Simulation summary

monoclinic ZnMnF4 (P21/c, #14), (0 1 0) surface plane, 9.6 Å film
functional: LDA+U
remark: not the ground state
electron affinity: 5.0 eV

monoclinic CuC4N2H4Cl2 (C2/m, #12), 2D sheet, 3 layers
functional: LDA
electron affinity: 5.4 eV

HfTiSSe3, sheet
functional: HSE12
electron affinity: 5.1 eV

BaWN3 (C2/m), (001) surface, 12.4 Å film
functional: GGA-PBEsol
electron affinity: 2.2 eV

In3GaAs4 (P3m1), (11-20) surface, 4.2 Å film
functional: GGA-PBEsol
electron affinity: 3.6 eV

PdCl2, neutral v(Pd) in a sheet, 36-atom cell
functional: r²SCAN+rVV10
electron affinity: 6.3 eV

SnFBr (P21/m), sheet, 2 layers
functional: LDA
electron affinity: 2.5 eV

Pt3SnS2Se6, 2D sheet
functional: GGA-PBEsol
remark: doubtful
electron affinity: 4.6 eV

orthorhombic Zn2CdTe3 (Imm2, #44), (0 1 0) surface plane, 6.6 Å film
functional: GGA-PBEsol
electron affinity: 3.8 eV

rhombohedral ThOHCl (R-3m, #166), 2D sheet, 3 layers
functional: TM
electron affinity: 3.9 eV

wurtzite CdSe, (10-10) surface plane, 14.9 Å film
functional: r²SCAN+D4
electron affinity: 4.5 eV
expt.: CdSe (P63mc): electron affinity 4.95 eV (approximate value)

SrHN (Cmcm), (001) surface, 13.6 Å film
functional: r²SCAN
electron affinity: 1.1 eV

orthorhombic Bi3AgO4Br2 (Amm2, #38), (1 1 0) surface plane, 3.9 Å film
functional: GGA-PBEsol
electron affinity: 3.9 eV

FeF2, (001)-cut slab, about 10 Å thick, with Br for the outermost F
functional: HSE12s
remark: doubtful: the result may owe much to the strain of another method's geometry
electron affinity: 3.2 eV

hexagonal CuSrP (P-6m2, #187), (11-20) surface plane, 6.1 Å film
functional: GGA-PBEsol
electron affinity: 3.3 eV

rhombohedral CsO3Cl (R3m, #160), (11-20) surface plane, 6.3 Å film
functional: LDA
electron affinity: 1.3 eV